Simulation summary

Formula & Space group & Method & Result \\
\hline
monoclinic Cd₅Zr₂Se₄Cl₁₀ & P2 & r²SCAN+rVV10 & lightest principal electron mass 0.18 m_0; electron DOS mass 0.39 m_0; splitting between the lowest and next conduction bands at the conduction band minimum 0.60 eV; minimum CB to CB+1 separation ΔE_min around the CBM 0.51 eV; splitting between the spin-up and spin-down conduction band minima 0.00 eV; m_h* along the lightest direction 0.33 m_0 \\
Ba2MgH6 & P-3m1 & DFT-r2SCAN & lightest principal electron mass 0.21 m_0; m*_e along the heaviest axis 0.80 m_0; electron DOS mass 0.84 m_0; splitting between the lowest and next conduction bands at the conduction band minimum 1.08 eV; minimum CB to CB+1 separation ΔE_min around the CBM 0.92 eV; m_h* along the lightest direction 0.58 m_0 \\
RbAuTe & Pmma & r²SCAN+rVV10 & lightest principal electron mass 0.20 m_0; m*_e along the heaviest axis 0.87 m_0; electron DOS mass 0.58 m_0; splitting between the lowest and next conduction bands at the conduction band minimum 1.07 eV; minimum CB to CB+1 separation ΔE_min around the CBM 0.99 eV; m_h* along the lightest direction 0.54 m_0 \\
rhombohedral BaCaO₂ & R3̄m & DFT-r2SCAN & lightest principal electron mass 0.51 m_0; m*_e along the heaviest axis 0.64 m_0; electron DOS mass 1.28 m_0; splitting between the lowest and next conduction bands at the conduction band minimum 3.90 eV; minimum CB to CB+1 separation ΔE_min around the CBM 3.73 eV; m_h* along the lightest direction 1.72 m_0 \\
orthorhombic SnO & Iba2 & r²SCAN+rVV10 & lightest principal electron mass 0.26 m_0; m*_e along the heaviest axis 2.17 m_0; electron DOS mass 0.68 m_0; splitting between the lowest and next conduction bands at the conduction band minimum 0.93 eV; minimum CB to CB+1 separation ΔE_min around the CBM 0.85 eV; m_h* along the lightest direction 0.35 m_0 \\
orthorhombic MgZnAs₄ & F222 & DFT-r2SCAN & lightest principal electron mass 0.17 m_0; m*_e along the heaviest axis 0.28 m_0; electron DOS mass 0.22 m_0; splitting between the lowest and next conduction bands at the conduction band minimum 0.35 eV; minimum CB to CB+1 separation ΔE_min around the CBM 0.25 eV; m_h* along the lightest direction 0.20 m_0 \\
tetragonal RbIn₄Br₅ & P4/mmm & DFT-r2SCAN & lightest principal electron mass 0.30 m_0; m*_e along the heaviest axis 0.43 m_0; electron DOS mass 0.33 m_0; splitting between the lowest and next conduction bands at the conduction band minimum 1.17 eV; minimum CB to CB+1 separation ΔE_min around the CBM 0.73 eV; splitting between the spin-up and spin-down conduction band minima 0.00 eV \\
monoclinic NaLaGe₂Se₄ & Cm & DFT-r2SCAN & lightest principal electron mass 0.27 m_0; m*_e along the heaviest axis 1.36 m_0; electron DOS mass 0.81 m_0; splitting between the lowest and next conduction bands at the conduction band minimum 0.55 eV; minimum CB to CB+1 separation ΔE_min around the CBM 0.49 eV; splitting between the spin-up and spin-down conduction band minima 0.00 eV \\
GaGeS & R-3m & DFT-r2SCAN & lightest principal electron mass 0.17 m_0; m*_e along the heaviest axis 0.25 m_0; electron DOS mass 0.18 m_0; splitting between the lowest and next conduction bands at the conduction band minimum 1.21 eV; minimum CB to CB+1 separation ΔE_min around the CBM 1.11 eV; m_h* along the lightest direction 0.26 m_0 \\
tetragonal Ba₂ZrSnO₆ & P4/mmm & DFT-r2SCAN & lightest principal electron mass 0.35 m_0; m*_e along the heaviest axis 0.63 m_0; electron DOS mass 0.42 m_0; splitting between the lowest and next conduction bands at the conduction band minimum 1.00 eV; minimum CB to CB+1 separation ΔE_min around the CBM 0.88 eV; splitting between the spin-up and spin-down conduction band minima 0.00 eV \\
trigonal Mn₃Ge₂Te₅ & P3̄m1 & r²SCAN+rVV10 & lightest principal electron mass 0.53 m_0; m*_e along the heaviest axis 0.60 m_0; electron DOS mass 0.81 m_0; splitting between the lowest and next conduction bands at the conduction band minimum 0.47 eV; minimum CB to CB+1 separation ΔE_min around the CBM 0.00 eV; m_h* along the lightest direction 0.37 m_0 \\
monoclinic Tl₄OBr₂ & P2₁/m & DFT-r2SCAN & lightest principal electron mass 0.17 m_0; m*_e along the heaviest axis 0.40 m_0; electron DOS mass 0.28 m_0; splitting between the lowest and next conduction bands at the conduction band minimum 0.54 eV; minimum CB to CB+1 separation ΔE_min around the CBM 0.40 eV; splitting between the spin-up and spin-down conduction band minima 0.00 eV \\
rhombohedral LaCd₂SbO₆ & R3̄ & DFT-r2SCAN & lightest principal electron mass 0.36 m_0; m*_e along the heaviest axis 0.44 m_0; electron DOS mass 0.38 m_0; splitting between the lowest and next conduction bands at the conduction band minimum 2.48 eV; minimum CB to CB+1 separation ΔE_min around the CBM 2.40 eV; splitting between the spin-up and spin-down conduction band minima 0.00 eV \\
rhombohedral Tl₂BaTe₂O₈ & R3̄m & DFT-PBE & lightest principal electron mass 0.31 m_0; m*_e along the heaviest axis 0.63 m_0; electron DOS mass 0.48 m_0; splitting between the lowest and next conduction bands at the conduction band minimum 0.82 eV; minimum CB to CB+1 separation ΔE_min around the CBM 0.73 eV; m_h* along the lightest direction 3.25 m_0 \\
LaMg2I7 & C2/m & r²SCAN+rVV10 & lightest principal electron mass 0.83 m_0; electron DOS mass 1.62 m_0; splitting between the lowest and next conduction bands at the conduction band minimum 0.13 eV; minimum CB to CB+1 separation ΔE_min around the CBM 0.12 eV; splitting between the spin-up and spin-down conduction band minima 0.00 eV; m_h* along the lightest direction 0.89 m_0 \\
triclinic HgPSe₂S & P1̄ & r²SCAN+rVV10 & lightest principal electron mass 0.31 m_0; m*_e along the heaviest axis 0.98 m_0; electron DOS mass 0.51 m_0; splitting between the lowest and next conduction bands at the conduction band minimum 0.88 eV; minimum CB to CB+1 separation ΔE_min around the CBM 0.76 eV; m_h* along the lightest direction 0.44 m_0 \\
monoclinic AgNO₃·H₂O & C2 & DFT-r2SCAN & lightest principal electron mass 0.59 m_0; m*_e along the heaviest axis 30.31 m_0; electron DOS mass 1.84 m_0; splitting between the lowest and next conduction bands at the conduction band minimum 0.63 eV; minimum CB to CB+1 separation ΔE_min around the CBM 0.57 eV; m_h* along the lightest direction 1.73 m_0 \\
hexagonal LiSrSb & P6̄m2 & DFT-r2SCAN & lightest principal electron mass 0.51 m_0; m*_e along the heaviest axis 0.847 m_0; electron DOS mass 1.492 m_0; splitting between the lowest and next conduction bands at the conduction band minimum 3.20 eV; m_h* along the lightest direction 0.317 m_0; effective hole mass m_h* along the direction of largest mass 0.767 m_0 \\
tetragonal LiYO₂ & - & DFT-PBE & lightest principal electron mass 0.38 m_0; m*_e along the heaviest axis 0.58 m_0; electron DOS mass 0.49 m_0; splitting between the lowest and next conduction bands at the conduction band minimum 0.63 eV; minimum CB to CB+1 separation ΔE_min around the CBM 0.58 eV; m_h* along the lightest direction 0.68 m_0 \\